According to r2SCAN+rVV10, Hf(NEtMe)4 adsorbed on fluorinated bixbyite Y2O3(111), with 3.1 bridging F per nm² (0.52 intact molecules per nm²) has an E_def,surf of 0.58 eV, an E(adsorbate in adsorbed geometry) − E(relaxed free adsorbate) of 1.57 eV, an E_int between the deformed adsorbate and surface of -4.37 eV and a nonlocal vdW term of the adsorption energy of -1.07 eV. At the r2SCAN+rVV10 level, NH₂ on the α-Al₂O₃(0001) facet, hydroxylated with 5.1 terminal and 5.1 bridging OH per nm² (0.73 intact molecules per nm²) (remark: at best metastable, as a reacted form is lower in r2SCAN+rVV10; a bond of the surface opens) shows an E_def,surf of 1.05 eV, an E(adsorbate in adsorbed geometry) − E(relaxed free adsorbate) of 0.02 eV, an E_int between the deformed adsorbate and surface of -2.13 eV, a nonlocal vdW term of the adsorption energy of -0.17 eV, a ΔZPVE upon adsorption of 0.14 eV and a highest harmonic wavenumber of the adsorbate of 3466 cm⁻¹. According to r2SCAN+rVV10, thiophene adsorbed on Si(111), with one H on each top Si atom (0.87 intact molecules per nm²) has an E_def,surf of 0.01 eV, an E(adsorbate in adsorbed geometry) − E(relaxed free adsorbate) of 0.00 eV, an E_int between the deformed adsorbate and surface of -0.31 eV and a nonlocal vdW term of the adsorption energy of -0.22 eV. According to r2SCAN+rVV10, MoCl₅ on hydroxylated w-ZnO(0001) with 5.6 bridge-bonded OH per nm² (0.92 intact molecules per nm²) (remark: partly dissociated, with a bond stretched by over 18%; the slab has an unscreened polarization field; at best metastable, as a reacted form is lower in r2SCAN+rVV10; a bond of the surface opens) has an E_def,surf of 3.81 eV, an E(adsorbate in adsorbed geometry) − E(relaxed free adsorbate) of 2.32 eV, an E_int between the deformed adsorbate and surface of -10.95 eV, a nonlocal vdW term of the adsorption energy of -0.48 eV, a ΔZPVE upon adsorption of 0.03 eV and a highest harmonic wavenumber of the adsorbate of 379 cm⁻¹. According to r2SCAN+rVV10, RuCp2 adsorbed on β-Si3N4(10-10) with 4.5 NH2 and 4.5 NH per nm² (0.76 intact molecules per nm²) has an E_def,surf of 0.05 eV, an E(adsorbate in adsorbed geometry) − E(relaxed free adsorbate) of 0.01 eV, an E_int between the deformed adsorbate and surface of -0.91 eV and a nonlocal vdW term of the adsorption energy of -0.60 eV. According to r2SCAN+rVV10, OH adsorbed on hydroxylated monoclinic ZrO2(001), with 7.5 bridging OH per nm² (0.93 intact molecules per nm²) has an E_def,surf of 0.51 eV, an E(adsorbate in adsorbed geometry) − E(relaxed free adsorbate) of 0.01 eV, an E_int between the deformed adsorbate and surface of -1.95 eV, a nonlocal vdW term of the adsorption energy of -0.13 eV, a ΔZPVE upon adsorption of 0.13 eV and a highest harmonic wavenumber of the adsorbate of 3791 cm⁻¹. According to r2SCAN+rVV10, PH₃ adsorbed on a fluorinated hexagonal La₂O₃(0001) surface carrying 15.0 F atoms per nm² (0.83 intact molecules per nm²) (remark: one of several forms of this termination; the surface is metastable, as it has a lower form) has an E_def,surf of 0.03 eV, an E(adsorbate in adsorbed geometry) − E(relaxed free adsorbate) of 0.02 eV, an E_int between the deformed adsorbate and surface of -0.51 eV, a nonlocal vdW term of the adsorption energy of -0.12 eV, a ΔZPVE upon adsorption of 0.05 eV and a highest harmonic wavenumber of the adsorbate of 2448 cm⁻¹. According to r2SCAN+rVV10, Si₂Cl₆/m-HfO₂(001) (clean surface) (0.95 intact molecules per nm²) (remark: the surface is metastable, as it has a lower form; at best metastable, as a reacted form is lower in r2SCAN+rVV10) has an E_def,surf of 2.79 eV, an E(adsorbate in adsorbed geometry) − E(relaxed free adsorbate) of 3.83 eV, an E_int between the deformed adsorbate and surface of -9.64 eV and a nonlocal vdW term of the adsorption energy of -0.91 eV.